First-principles data

hexagonal BeSc2P2S [P-6m2] / HSE06 hybrid DFT / calculated band gap: 1.17 eV
tetragonal SrCaRu2O6 [I-42m], ε_[100] = +2%, uniaxial / SevenNet-0 (machine-learned potential) / volume: 12.3 Å³ per atom
Sb3GaSe4Te2, sheet, +6% biaxial strain in its plane / DFT (PBE) / calculated smallest direct gap: 0.639 eV
orthorhombic Ge7C [Amm2] / DFT (PBEsol) / volume: 21.1 Å³ per atom